Calculated properties

At the HSE06 on r2SCAN geometries level, an O atom (bonded to 3 Ga; 2.83 Å from the defect) at an O vacancy (charge +2; the missing O was bonded to 3 Ga; nearest metals Ga at 2.2 Å, Ga at 2.2 Å, Ga at 2.8 Å, Ga at 3.3 Å and Zn at 3.4 Å) in amorphous ternary oxide containing gallium and zinc in a mole ratio of 2 to 1 (remark: such values missed their lab check; a learned potential made the glass; includes a lasting rearrangement of the glass) shows an oxygen-17 quadrupolar coupling C_Q of 6.80 MHz. At the r2SCAN meta-GGA level, an O atom (bonded to 3 In and 1 Zn; 3.07 Å from the defect) at an O vacancy (charge 0; the missing O was bonded to 2 In, 1 Ga and 1 Zn; nearest metals Ga at 1.6 Å, In at 1.9 Å, Zn at 2.0 Å, In at 2.3 Å and In at 3.6 Å) in amorphous InGaZnO4 quenched at 270 K/ps (remark: such values missed their lab check; a learned potential made the glass) shows an oxygen-17 quadrupolar coupling C_Q of 3.49 MHz and an asymmetry parameter η of the electric field gradient tensor of 0.53. At the ωB97X-D3(BJ) level, gaseous GaFI⁺ (singlet, cation of: fluoroiodogallium) shows a ZPVE of 0.085 eV. At the r2SCAN meta-GGA level, an O atom (bonded to 1 In and 3 Zn; 2.67 Å from the defect) at an O vacancy (charge +2; the missing O was bonded to 1 In and 3 Zn; nearest metals Zn at 2.2 Å, Zn at 2.6 Å, In at 2.7 Å, Zn at 2.7 Å and Zn at 3.3 Å) in amorphous oxide with a metal composition of In:Ga:Zn = 3:1:1 (remark: not checked against measurements; a learned potential made the glass; without the cell's charged background, about 0.2 eV higher per unit of positive charge; with the core hole its sign may differ) shows an initial-state contribution to the O 1s binding energy shift from the average over O atoms in the defect-free film of 0.15 eV and an O 1s binding energy shift in the initial-state approximation, relative to the same atom without the defect of 0.33 eV. According to r2SCAN+rVV10, the ligand transfer F* + HCl → Cl* + HF, which hands Cl to the added Zr atom (originally bonded to 6 F) on β-ZrF4(100) with one added ZrF4 unit (1.54 nm² cell) has a zero-point energy correction to the pre-reaction adsorption energy of 0.07 eV and a ΔZPE of reaction (separated reactants → separated products) of 0.06 eV. At the HSE06-D3(BJ)//r2SCAN+rVV10 level, a neutral Zn atom on Ga's site in hydrogen-terminated GaN(0001) surface (three out of four top-layer atoms carry H, 1.05 nm² simulation cell) (remark: r2SCAN+rVV10 missed its lab check; its electronic state is in doubt; the polar slab has an unscreened field) shows an energy of segregation to atomic layer 3 from atomic layer 5 (negative values favor segregation) of 0.01 eV. According to r2SCAN meta-GGA, H_i in Al3Sc (scandium trialuminide) in Pm-3m (remark: not checked against measurements) has a defect formation energy relative to the lowest-energy H site at the Al-rich limit where a native defect becomes spontaneous of 0.08 eV, a defect formation energy relative to the lowest-energy H site at the Sc-rich limit where a native defect becomes spontaneous of 0.00 eV and a defect formation energy relative to the lowest-energy H site, with chemical potentials halfway between their extremes of 0.00 eV. According to r2SCAN+rVV10, the band of the Si-H stretch of SiH bonded to three Si (one mode per cell) at the reacting site after the step Si2H6(g) → Si2H5* + H* (at the two atoms of one dimer (bare Si and bare Si)) on otherwise H-covered Si(001)-2×1 (2.4 nm² cell) (remark: the product may have lower forms) has a harm. freq. of 2154 1/cm, a Morse-corrected vibrational frequency of 2074 1/cm and a harmonic frequency with H replaced by D of 1549 1/cm. At the r2SCAN meta-GGA level, an excess Tl atom in non-crystalline SiO2 (+1 charge state, average over supercells) (remark: a learned potential made the glass) shows a Bader charge of Tl at the transition state of migration of 0.86 e, a total magnetic moment at the transition state of migration of 0 μB, a distance between Tl and the closest neighboring atom in the activated state of migration of 2.63 Å and an E_strain of the glass (transition state of migration) of 0.57 eV. According to transition-state theory on ωB97M(2)//PBE0-D3(BJ), the gas-phase reaction SbH2(NHMe) → SbH + MeNH2 (remark: not checked against measurements; the products need a change of spin) has a log10 of the high-pressure-limit rate constant in s⁻¹ at 200 °C of -7.0, a log10 of the high-pressure-limit rate constant in s⁻¹ at 300 °C of -3.5 and a log10 of the high-pressure-limit rate constant in s⁻¹ at 400 °C of -1.0. At the B2GP-PLYP-D3(BJ)//ωB97X-D3(BJ) level, dissociative electron attachment to gas-phase Ru(O)H2 yielding Ru(O)H⁻ + H (remark: not checked against measurements; a ground state's spin is unsure; spin-contaminated) shows a 0 K thermochemical threshold energy of 1.55 eV. At the optB88-vdW//r2SCAN+rVV10 level, the reaction Hf(NMe2)4 → C8H23HfN4* + H* (by C-H scission; Hf(NMe2)4 = tetrakis(dimethylamido)hafnium) at a full inhibitor layer of thiophene (bound by thiophene → C4H4S*; 2.5 per nm²), less one molecule per cell, on clean Ru(0001) surface (1.57 nm² supercell) (remark: not checked against measurements) shows a ΔE_TS (vs. separated reactants) of -0.82 eV, a barrier height measured from the adsorbed state of 0.53 eV, a shift of the transition-state energy by the inhibitor, inhibited less uninhibited surface, each at its best site of 1.91 eV and a ΔE_rxn (separated reactants → adsorbed products) of -1.63 eV.